BeKAs in P4/nmm, #129 | r²SCAN+rVV10 | B0: 33 GPa
L12 Pt3Hf, neutral vacancy on the Pt sublattice (VPt) | r²SCAN with the RPA's correction | RPA-corrected platinum vacancy formation energy: 2.52 eV
AlNi2RbO6 in R-3, #148 | r²SCAN+U | modulus of rigidity: 38 GPa | tensile modulus: 98 GPa
(100)-oriented InKS2 surface in I4/mcm, #140, against: water | HSE06, as a correction to r²SCAN+rVV10 | ionization energy (HSE06): 6.75 eV | HSE06 electron affinity: 3.37 eV
trirhenium nonaiodide in P21/m, #11 | HSE06 | computed minimum direct band gap: 1.36 eV | computed band gap including spin-orbit coupling: 1.27 eV
V9Ni4O27 in P1, #1 | r²SCAN+U | atomic volume: 11.0 Å3/atom
(110)-oriented TaLi3Te4 surface in P-43m, #215 | r²SCAN+rVV10 (remark: perhaps lowered by a distortion) | surface energy γ: 0.30 J m-2
(11-3)-oriented CdSr2S3 surface in P2/m, #10 | r²SCAN+rVV10 | surface energy γ: 0.59 J m-2
Fe2Zr2GeSi in P-6, #174 | r²SCAN | B0: 140 GPa
TlBO3 in C2/c, (010) surface | HSE06, as a correction to r²SCAN+rVV10 (remark: about 0.6 eV less on a face of like energy; the crystal distorts in a learned potential) | HSE06 ionisation potential (IP) for the lowest-energy facet: 8.05 eV | HSE06 electron affinity: 5.48 eV
Zn2CdF6 in Pbcn, #60 | r²SCAN | ΔHf: -2.55 eV per atom
ZrAgCsS3 in Cmcm, #63 | r²SCAN | computed minimum direct band gap: 1.10 eV